monoclinic Br₃OTa (space group C2/m) (temp. 600 K) was studied in r2SCAN+rVV10, where its b-direction phonon thermal conductivity kph equals 4.1 W/(m·K).
Within r2SCAN+U+rVV10, Mg3CoCl8 (space group R-3m) (at 300 K) is found to have a lattice thermal conductivity (kL) of 4.9 W/(m·K), a κL (isotopically pure) of 4.9 W/(m·K), a lattice thermal conductivity at a grain size of 100 nm of 3.7 W/(m·K), a lattice thermal diffusivity (D_lat) of 2.8 mm²/s, a volumetric heat capacity at constant volume of 1.74 MJ/(m³ K) and a heat-capacity-weighted mean anharmonic linewidth relative to frequency (%) of 2.3.